Calculated properties

## Si₂CSn (Fmm2), under uniaxial strain of +2% in the [001] direction
r2SCAN results
d_max from C to its first coordination shell: 1.922 angstrom
average lateral strain: -0.451 %